Computed values

- La(SeO3)2 (space group P21/c): DFT-r2SCAN hole mass 13° off the ab-plane normal 4.1 m₀, mh* along b 6.5 m₀, hole effective mass mh* at 13° from [100] 12 m₀
- Mn₂Sm₂RaO₇ (space group I4/mmm): r2SCAN+U absolute local spin moment on Mn with SOC included and 4f moments omitted 3.49 μ_B, net spin magnetisation M_spin of the non-4f electrons with SOC 8.00 μB per formula unit